Simulation summary

aqueous [WOCl(OH)4]²⁻ (octahedral, doublet) was studied in B3LYP-D4/C-PCM with 12 explicit outer waters, where its mean distance from tungsten to the coordinated chlorine atoms equals 2.620 Å, its mean bond length ⟨W–O_oxo⟩ equals 1.758 Å, its mean W–O(hydroxo) distance equals 2.032 Å, its hydrogen-bond number NHB (donor: solute, acceptor: outer waters) equals 3 and its number of hydrogen bonds accepted from outer-sphere water molecules equals 9.